Simulation summary

| crystal | symmetry | method | remark | result | measured |
|---|---|---|---|---|---|
| TaNi | P4/nmm | r²SCAN | - | minimum optical phonon frequency ω_min at the Γ point (imaginary modes negative) 142.2 cm^-1 | - |
| MgGeP2 | I-42d | HSE | - | calculated bandgap energy 2.1 eV | MgGeP2 (sphalerite, F-43m): band gap 2.0 eV |
| Ba5CaSr2Ta4O18 | P-6 | MACE-MPA-0 (machine-learned potential) | - | atomic volume 17 Å3/atom | - |
| V2Ni | Fmmm | HISS | - | calculated bandgap energy 0.0 eV | - |
| Sr2Ca2Pb2P2BiSb | Cm | PET-OMAD-S (machine-learned potential) | without LO-TO splitting | highest-frequency Γ mode without LO–TO splitting 250 cm^-1 | - |
| silicon disulfide | Pna21 | HISS | - | calculated bandgap energy 4.8 eV | - |
| Pd7Au | Fm-3m | HISS+SOC | - | atomic volume 15 Å3/atom | - |
| Li2MgHgN2 | R3m | CAM-B3LYP | - | calculated minimum direct band gap 3.250 eV | - |
| Li2YLuS4 | I-4m2 | GGA-PBEsol | - | static ε_r 20 | - |
| Mn4Fe2GeSi | P-4m2 | GGA-PBEsol | doubtful; without LO-TO splitting | highest-frequency Γ mode without LO–TO splitting 366 cm^-1 | - |
| MgZrIrTl | F-43m | DD-RSH-CAM | - | calculated bandgap energy 0.7 eV | - |
| BaPt2Cd | R-3m | PET-OMat-S (machine-learned potential) | - | c44 10.89 GPa; ν_VRH 0.307; speed of sound (longitudinal, polycrystalline) 2.918 km s⁻¹; speed of sound (shear waves, polycrystal) 1.541 km s⁻¹; θ_D from the mean sound velocity 171.4 K | - |